- B4 MgSe, (11-20) slab, 6.3 Å film: PBE+D3(BJ) theoretical smallest direct gap 2.809 eV [lab value: bulk MgSe (zincblende, F-43m): band gap 4.0 eV]
- Ni2BaAs2 in #12, (001) slab, 11.7 Å film: DFT (PBEsol) surface energy per unit area 0.8 J m⁻²
- Li2S in I4/mmm, neutral Li vacancy, under -1% of biaxial strain in the (001) plane, 48-atom cell, S-rich: r2SCAN+D3(BJ) (remark: doubtful: it includes the strain energy of another functional's geometry) formation energy 1.4 eV
- In2PAs in R-3m: DFT (PBEsol) enthalpy of formation 0.0 eV per atom
- ordered PtSe1.25Te0.75 in #156: r2SCAN+D3(BJ) density of states within about 0.4 eV of the Fermi energy 0.282 states/eV per atom
- CdBeSSe in #160, (11-20) slab, 5.8 Å film: PBE0@PBE conduction band minimum below the vacuum level 3.1 eV
- ordered Si0.75Ge0.25 in #9, (010) slab, 13.4 Å film, hydrogen-capped: revPBE (remark: doubtful: it includes the strain energy of another functional's geometry) surface formation energy with respect to the bulk and H2 molecules 0.079 J m⁻²
- ReW4 in #12: PET-MAD-S 1.6 (machine-learned potential) mean atomic volume 16 Å³ per atom
- MgZnO2 in P3m1, neutral Zn vacancy, 36-atom cell: DFT (PBE) theoretical largest gap near EF 1.928 eV, theoretical ε(lowest unoccupied) − ε(highest occupied) 0.000 eV [lab value: Mg0.5Zn0.5O (alloy): band gap 4.5 eV (film)]
- CsCl-type MgRh in Pm-3m, (110) surface, 4.4 Å film: DFT (PBE) vacuum work function 3.9 eV
- AlIn5N6 in #156, S(N) center (site 6 of 6), 1 in 18: DFT (PBE) (remark: doubtful: it includes the strain energy of another functional's geometry) substitution energy -0.3 eV
- CrLi2O3 in #9, (010) slab, 12.7 Å film: DFT-LDA (remark: doubtful: it includes the strain energy of another functional's geometry) surface energy per unit area 1.5 J m⁻²
- BiInBr6, neutral Bi-on-In antisite in a sheet, under +2.4% of biaxial strain in its plane, 32-atom cell: hybrid DFT (HSE06) theoretical largest gap near EF 4.008 eV, theoretical ε(lowest unoccupied) − ε(highest occupied) 4.008 eV
- Al2SeS in P-6m2, P substituting for S, 1 in 8: PBEsol+D3(BJ) (remark: doubtful: it includes the strain energy of another functional's geometry) substitution energy 2.2 eV
- ordered Sn0.5Si0.5O2 in #65: DFT-LDA theoretical electronic band gap 2.1 eV
- wurtzite AlAs, Se(As) center, 1 in 18: SCAN (remark: doubtful) total magnetization of the cell 0.297 μB, largest single-site spin moment (m_max) 0.008 μB
- WMo in C2/m, (100) surface, 4.4 Å film: MACE-MPA-0 (machine-learned potential) surface energy per unit area 2.8 J m⁻²
- rucklidgeite (Bi2PbTe4) in #166, freestanding sheet, 2 layers: hybrid DFT (HSE06) theoretical smallest direct gap 0.957 eV
- ordered Mg0.25Cd0.75O in #221: DFT (PBEsol) mean atomic volume 12 Å³ per atom
- Mg2SnS3 in Immm, (010) surface, 5.5 Å film: DFT (PBEsol) ionization energy 4.9 eV
- AgKTe in #129, V(Ag)^0 center, 24-atom cell: DFT (PBEsol) theoretical largest gap near EF 0.853 eV, theoretical ε(lowest unoccupied) − ε(highest occupied) 0.000 eV
- rock salt VC, (001) slab, 18.5 Å film: DFT (PBE) (remark: doubtful: it includes the strain energy of another functional's geometry) surface energy per unit area 1.1 J m⁻² [lab value: VC (Fm-3m): mean surface energy 1.35 J/m²]
- delta-HfN, C(i)^0 center, 32-atom cell: DFT (PBE) density of states within about 0.4 eV of the Fermi energy 0.275 states/eV per atom
- CuPt-ordered InAs0.5Sb0.5: DFT (PBEsol) enthalpy of formation -0.1 eV per atom
- Mg4CoO5 in R-3m, N substituting for O (site 1 of 3), 20% N: DFT-LDA total magnetization of the cell 0.000 μB, largest single-site spin moment (m_max) 0.000 μB
- beta-Ge3N4 in P63/m, O substituting for N (site 1 of 2), 1 in 16: DFT (PBEsol) a-axis length 8.152 Å, unit cell dimension c 3.114 Å, average distance from the dopant site to its 3 nearest neighbors 1.930 Å, relative change in volume per atom 1.979 %
- CoAl in #187, (11-20) slab, 6.8 Å film: CHGNet 0.3.0 (machine-learned potential) surface energy per unit area 1.7 J m⁻²
- ordered Mg0.5Zn0.5Se in #156, (11-20) slab, 4.1 Å film: PW91 conduction band minimum below the vacuum level 3.2 eV
- FeMnCaAs2 in #119, (100) slab, 5.7 Å film: DFT (PBEsol) surface energy per unit area 1.4 J m⁻²
- rock salt BiLu in #225, (001) slab, 12.3 Å film: DFT (r2SCAN) surface energy per unit area 0.5 J m⁻²
- Cd2BeMg2Te5 in #160: DFT (PBE) softest optical mode frequency at q = 0 (negative if unstable) 21.53 cm-1
- Cd2CaP2 in #164, (11-20) slab, 6.4 Å film: PBE+D3 conduction band minimum below the vacuum level 3.8 eV